{"compound": "O interstitial near the amorphous HfO2/amorphous In2O3 interface", "system": "6.8 Å from interface 1 in a-In2O3, coordinated by 1 In and 2 O in the +2 charge state and by 4 In in the -2 charge state", "method": "r2SCAN", "remark": "one site in one model; includes a wider rearrangement of the stack; the defect moves or rebonds away from this site; not converged with the cell's size; its depth differs with its charge; the same calculation in HSE06 missed its lab check", "effective correlation energy U (charge 0) [eV]": 1.38, "effective correlation energy U (charge -1) [eV]": -1.02}
{"compound": "Hf on Si's site near the interface of monoclinic HfO2(001) on amorphous SiO2", "system": "d = 1.6 Å from interface 2 into a-SiO2, local coordination 4 × O", "method": "TASK", "remark": "one site in one model; includes a wider rearrangement of the stack; not converged with the cell's size; the same calculation in HSE06 missed its lab check", "effective correlation energy U (charge -1) [eV]": -0.14}
{"compound": "a Si vacancy near the interface of SiO2 on 4H-SiC(1-100)", "system": "1.9 Å into the 4H-SiC from interface 1, at a site bonded to 4 C", "method": "r2SCAN", "remark": "one site in one model; the same calculation in HSE06 missed its lab check", "effective correlation energy U (charge -2) [eV]": 0.63, "effective correlation energy U (charge -3) [eV]": 0.60}
{"compound": "a Ga vacancy near the interface of pseudomorphic Al0.25Ga0.75N on GaN(0001)", "system": "3.5 Å into the Al0.25Ga0.75N from interface 2, the N face, (000-1), of GaN against Al0.25Ga0.75N, at a site bonded to 4 N", "method": "HISS", "remark": "one site in one model; the defect moves or rebonds away from this site; includes a wider rearrangement of the stack; a broken-symmetry spin state; the same calculation in HSE06 missed its lab check", "effective correlation energy U (charge +2) [eV]": -1.07, "effective correlation energy U (charge +1) [eV]": 1.14}